## low-density amorphous InGaZnO4 (5.24 g/cm³), O atom (neighbours Zn at 1.92 Å (which has 4 O), Zn at 2.01 Å (3 O), In at 2.07 Å (5 O), In at 2.42 Å (5 O)), melt-quench model no. 1, without defects, 1 eV smearing, energy calibration from the experimental ZnO peak position
r²SCAN with half a core hole results
remark: such values missed their lab check; a learned potential made the glass
O K-edge onset energy (σ = 0.25 Mb): 531.57 eV
absorption-weighted mean photon energy ⟨E⟩ at the O K edge from 528 to 548 eV: 538.79 eV
energy position of peak 1 of 3 in the O K-edge X-ray absorption near-edge structure: 533.5 eV
energy position of oxygen K-edge XANES peak 2 of 3: 536.7 eV
O K-edge XAS peak energy E_peak (3rd of 3): 539.7 eV